At the transition-state theory on HSE06-D3(BJ)//r2SCAN+rVV10 with a ωB97M-V cluster correction level, the reaction O-SnMe3* + H2O → O-SnMe2(OH)* + CH4 (co-reactant's ligand exchange; following O-H* + SnMe4 → O-SnMe3* + CH4; the grafted Sn is bonded to one O of the surface) on SiO2(101) (α-cristobalite, 4.9 single silanols/nm²) (periodic cell with a 1.63 nm² cross section) (remark: r2SCAN+rVV10 missed its lab check on barriers) shows a log10 of the rate constant of crossing the barrier in s⁻¹ (from the adsorbed state, 300 °C) of -0.9 and a log10 of the rate constant of crossing the barrier in s⁻¹ (from the adsorbed state, 400 °C) of 1.2.